{"formula": "tetragonal-phase WSi₂(110) / TiN(111) (N-terminated) coincidence interface containing interstitial B", "case": "solute at the most stable interstitial site, one per 0.71 nm², 4:9 coincidence cell, 0.2° rotation, TiN strained by 1.2% and 0.4%", "xc": "r2SCAN", "remark": "not checked against measurements; an idealized interface, with no sites tried inside the TiN", "ΔE for moving the solute from an interstitial site in bulk WSi₂ to the segregation site (negative = downhill) [eV]": -2.51}